formula & symmetry & case & theory & remark & result \\
\hline
monoclinic Ga$_2$Al$_3$As$_5$(010) surface & #8 & film thickness 4.0 Å & HSE06 hybrid DFT & - & computed minimum direct band gap 2.642 eV \\
rhombohedral InGa$_4$NAs$_4$ & #160 & - & DFT (PBEsol) & - & polycrystalline shear modulus in the Voigt-Reuss-Hill approximation 41.35 GPa; isotropic Young's modulus in the Voigt–Reuss–Hill (VRH) scheme 105.0 GPa; C$_{11}$ 139.6 GPa; C$_{12}$ 48.67 GPa; C$_{13}$ 38.78 GPa; C$_{33}$ 154.0 GPa \\
LiNd2O3H & Immm & (010) surface, 5.5 Å film & DFT (PBEsol) & - & maximum local spin moment 2.858 μ_B \\
monoclinic RhBr$_3$ & #12 & two-dimensional structure, 4 layers thick & HSE06+D3 & - & cleavage energy E$_{cl}$ 0.19 J m⁻² \\
Cd2SnO4 & C2/m & (100) surface, 10.0 Å film & DFT-LDA & - & E$_{vac}$ − E$_{CBM}$ 6.08 eV \\
CdSn2S3 & Imm2 & sheet, 2 layers & DFT-LDA & doubtful & work function Φ 4.22 eV \\
tetragonal Hf$_2$TiCrN$_4$ & #119 & - & N12 & - & N(E) within ~0.4 eV of E$_F$ 0.489 states/eV per atom; spin polarization near E$_F$ 15.09 %; maximum local spin moment 2.388 μ_B \\
orthorhombic YWN$_2$(001) surface & #62 & film thickness 10.4 Å & BEEF-vdW & - & computed energy gap 0.00 eV \\
rhombohedral MgLa$_2$GeO$_6$ & #148 & substitutional Ni impurity at the Ge site, 1 out of 4 & HSE06 hybrid DFT & - & computed occupied-unoccupied gap 3.509 eV \\
monoclinic Zr$_2$Ta$_3$Si$_4$(010) surface & #14 & film thickness 6.8 Å & HSE06 hybrid DFT & - & work function Φ 3.64 eV \\
orthorhombic Au$_2$SnBi(100) surface & #59 & film thickness 4.4 Å & vdW-DF3-opt1 & - & work function Φ 4.27 eV \\
hexagonal NpI$_3$(0001) surface & #176 & film thickness 6.8 Å & r2SCAN meta-GGA & not the ground state & γ$_{surf}$ 0.25 J m⁻² \\
tetragonal In$_3$SbSe$_2$ & #139 & neutral In antisite on the Sb site, simulation box of 30 atoms & DFT (PBEsol) & - & N(E) within ~0.4 eV of E$_F$ 0.323 states/eV per atom \\
monoclinic NaAuI$_3$(100) surface & #12 & film thickness 11.0 Å & mBEEF & doubtful: it includes the strain energy of another functional's geometry & γ$_{surf}$ 0.04 J m⁻² \\
monoclinic Hf$_5$FeSb$_2$ & #15 & substitutional Zn impurity at the Fe site, 1 out of 4 & r2SCAN meta-GGA & - & lattice parameter a 12.19 Å; lattice constant b 10.85 Å; c-axis lattice parameter 5.538 Å; mean distance between the dopant and its 10 nearest neighbours 2.769 Å; relative change in mean atomic volume -0.019 % \\
monoclinic InGa$_5$P$_4$As$_2$ & #8 & neutral As antisite on the P site (site 3 of 4), simulation box of 36 atoms & HSE06 hybrid DFT & - & computed max. energy gap near E$_F$ 1.699 eV; computed occupied-unoccupied gap 1.699 eV \\
monoclinic KNaCuAs & #11 & substitutional Zn impurity at the Cu site, 1 out of 8 & r2SCAN meta-GGA & - & lattice parameter a 5.681 Å; lattice constant b 5.397 Å; c-axis lattice parameter 6.566 Å; mean distance between the dopant and its 2 nearest neighbours 2.356 Å; relative change in mean atomic volume 0.739 % \\
trigonal Mg$_3$Y$_3$AgZn$_2$ & #157 & neutral Zn antisite on the Y site, 27-atom simulation cell, with respect to the elemental phases & BEEF-vdW & - & ΔE$_f$ 1.23 eV \\
orthorhombic Pt$_3$Au(110) surface & #47 & film thickness 9.1 Å & DFT (PBEsol) & - & N(E) within ~0.2 eV of E$_F$ 1.539 states/eV per atom \\
tetragonal NiNbO$_4$ & #109 & - & optB88-vdW & - & maximum local spin moment 0.774 μ_B \\
tetragonal Fe$_{12}$ZnInGe$_2$ & #139 & - & PBEsol+DMFT & - & maximum PM-phase persistent d-shell moment 2.008 μ_B; largest equal-time local magnetic moment of any d shell 2.428 μ_B \\
cubic Cs$_3$SO$_4$F & #215 & neutral O monovacancy, 36-atom simulation cell, with respect to the elemental phases & HSE06 hybrid DFT & doubtful: it includes the strain energy of another functional's geometry & ΔE$_f$ 3.37 eV \\
orthorhombic MgLa$_2$O$_4$(110) surface & #64 & film thickness 12.5 Å & WC & - & E$_{vac}$ − E$_{CBM}$ 1.12 eV \\
rhombohedral HfCoNiSi$_3$ & #160 & - & r2SCAN meta-GGA & - & N(E) within ~0.4 eV of E$_F$ 0.349 states/eV per atom \\
In5Sn2Bi4 & P2/m & neutral Bi-on-Sn antisite, 33-atom cell & r2SCAN meta-GGA & - & N(E) within ~0.4 eV of E$_F$ 0.452 states/eV per atom \\
tetragonal CaPb(110) surface & #123 & film thickness 20.1 Å & r2SCAN+SOC & - & work function Φ 2.92 eV \\
orthorhombic Ta$_6$W$_5$Co & #71 & - & HSE06 hybrid DFT & - & ΔH$_f$ -0.05 eV atom⁻¹ \\
trigonal MgHgZn$_2$Te$_4$ & #156 & - & HSE06 hybrid DFT & - & computed energy gap 1.30 eV \\
orthorhombic LiCaBi(010) surface & #62 & film thickness 11.7 Å & HSE06 hybrid DFT & - & computed minimum direct band gap 0.867 eV \\
KGeNO & Pca21 & (100) surface, 8.6 Å film & r2SCAN+rVV10 & - & γ$_{surf}$ 1.06 J m⁻² \\
MgSc2Au2 & P4/mbm & (100) surface, 11.5 Å film & r2SCAN meta-GGA & - & work function Φ 3.47 eV \\
rhombohedral Na$_4$RuH$_6$ & #167 & substitutional Re impurity at the Ru site, 1 out of 4 & HSE06 hybrid DFT & - & computed occupied-unoccupied gap 1.562 eV; total spin magnetic moment of the cell 1 μ_B; maximum local spin moment 0.928 μ_B \\